Computed values

alpha-Al₂O₃ (space group R3̄c), P incorporated on the O sublattice (P_O), charge +1, C1 symmetry, atom: the defect's P, with 1 O and 3 Al as neighbours | RPBE at r2SCAN's lattice | single-atom (Einstein) wavenumber (stiffest axis, with all other atoms held) 594 cm-1
wurtzite AlN (space group P63mc), Be on Al's site, charge 0, C3v symmetry, atom: the defect's Be, with 3 N as neighbours | HSE06 at r2SCAN's lattice | single-atom (Einstein) wavenumber (stiffest axis, with all other atoms held) 655 cm-1
hexagonal La2O3 (space group P-3m1), F on O's site next to N on O's site, charge 0, at a 6-fold site of O and a 4-fold site of O, Cs symmetry, atom: the defect's F, with 6 La, 5 O and 1 N as neighbours | r2SCAN | single-atom (Einstein) wavenumber (stiffest axis, with all other atoms held) 225 cm-1 | single-atom (Einstein) wavenumber (middle axis, with all other atoms held) 198 cm-1 | single-atom (Einstein) wavenumber (softest axis, with all other atoms held) 190 cm-1
hexagonal BN, C–N complex (C_B–N_B), at the measured lattice, charge 0, C1 symmetry, atom: the defect's N, with 2 N as neighbours | r2SCAN | single-atom (Einstein) wavenumber (stiffest axis, with all other atoms held) 786 cm-1 | single-atom (Einstein) wavenumber (middle axis, with all other atoms held) 766 cm-1 | single-atom (Einstein) wavenumber (softest axis, with all other atoms held) 449 cm-1
4H-SiC (space group P63mc), Cl on C's site next to interstitial O, 4H polytype, charge 0, Cs symmetry, atom: the defect's O, with 3 Si as neighbours | r2SCAN | single-atom (Einstein) wavenumber (stiffest axis, with all other atoms held) 882 cm-1 | single-atom (Einstein) wavenumber (middle axis, with all other atoms held) 542 cm-1 | single-atom (Einstein) wavenumber (softest axis, with all other atoms held) 389 cm-1
beta-Ga2O3 (space group C2/m), Be on Ga's site next to C on O's site, charge +1, at a 4-fold site of Ga, 4-fold site of Ga and a 3-fold site of O, C1 symmetry, atom: the defect's C, with 1 O, 1 Be and 1 Ga as neighbours | r2SCAN | single-atom (Einstein) wavenumber (stiffest axis, with all other atoms held) 1119 cm-1 | single-atom (Einstein) wavenumber (middle axis, with all other atoms held) 790 cm-1 | single-atom (Einstein) wavenumber (softest axis, with all other atoms held) 467 cm-1
zincblende Si₀.₅Ge₀.₅, B–O complex (B_Ge–Oᵢ), an ordered alloy, charge -1, Cs symmetry, atom: the defect's B, with 1 O and 3 Si as neighbours | r2SCAN | single-atom (Einstein) wavenumber (stiffest axis, with all other atoms held) 806 cm-1 | single-atom (Einstein) wavenumber (middle axis, with all other atoms held) 549 cm-1 | single-atom (Einstein) wavenumber (softest axis, with all other atoms held) 539 cm-1
cubic diamond (C), Ge–O complex (Ge_C–O_C), charge 0, Cs symmetry, atom: the defect's O, with 2 C and 1 Ge as neighbours | RPBE at r2SCAN's lattice | single-atom (Einstein) wavenumber (stiffest axis, with all other atoms held) 866 cm-1
wurtzite GaN, Mg–Mn complex (Mg_Ga–Mn_Ga), charge -1, Cs symmetry, atom: the defect's Mg, with 4 N as neighbours | r2SCAN | single-atom (Einstein) wavenumber (stiffest axis, with all other atoms held) 405 cm-1 | single-atom (Einstein) wavenumber (middle axis, with all other atoms held) 385 cm-1 | single-atom (Einstein) wavenumber (softest axis, with all other atoms held) 369 cm-1
m-O₂Zr, Cl–Sr complex (Cl_O–Sr_Zr), charge +3, at a 3-fold site of O, C1 symmetry, atom: the defect's Cl, with 4 O, 3 Zr and 1 Sr as neighbours | PBEsol at r2SCAN's lattice | single-atom (Einstein) wavenumber (stiffest axis, with all other atoms held, 72-site cell, one k-point) 464 cm-1
rutile GeO2 (space group P42/mnm), Al on Ge's site next to Si on Ge's site, charge -1, C2v symmetry, atom: the defect's Si, with 6 O as neighbours | RPBE at r2SCAN's lattice | single-atom (Einstein) wavenumber (stiffest axis, with all other atoms held) 569 cm-1
zincblende GaP, vacancy–H complex (V_Ga–Hᵢ), charge -2, C3v symmetry, atom: the defect's H, with 1 P as neighbours | r2SCAN | single-atom (Einstein) wavenumber (stiffest axis, with all other atoms held) 2298 cm-1 | single-atom (Einstein) wavenumber (middle axis, with all other atoms held) 581 cm-1 | single-atom (Einstein) wavenumber (softest axis, with all other atoms held) 577 cm-1
wurtzite BeO (space group P6₃mc), B–vacancy complex (B_Be–V_O), charge +1, C3v symmetry, atom: the defect's B, with 3 O as neighbours | PBEsol at r2SCAN's lattice | single-atom (Einstein) wavenumber (stiffest axis, with all other atoms held) 745 cm-1
bixbyite In₂O₃ (space group Ia3̄), Si–Si complex (Si_In–Si_In), charge +2, C1 symmetry, atom: the defect's Si with the shorter distance to its nearest O, with 4 O as neighbours | r2SCAN (remark: further local modes may be missing) | single-atom (Einstein) wavenumber (stiffest axis, with all other atoms held) 583 cm-1 | single-atom (Einstein) wavenumber (middle axis, with all other atoms held) 574 cm-1 | single-atom (Einstein) wavenumber (softest axis, with all other atoms held) 541 cm-1
zincblende InP, N–P complex (N_P–P_In), charge 0, C3v symmetry, atom: the defect's P, with 3 P as neighbours | r2SCAN (remark: further local modes may be missing) | single-atom (Einstein) wavenumber (stiffest axis, with all other atoms held) 286 cm-1 | single-atom (Einstein) wavenumber (middle axis, with all other atoms held) 286 cm-1 | single-atom (Einstein) wavenumber (softest axis, with all other atoms held) 256 cm-1
diamond cubic Si (space group Fd-3m), S on Si's site next to interstitial Ni, charge +2, C1 symmetry, atom: the defect's S, with 1 Ni and 4 Si as neighbours | RPBE at r2SCAN's lattice | single-atom (Einstein) wavenumber (stiffest axis, with all other atoms held, 64-site cell, one k-point) 321 cm-1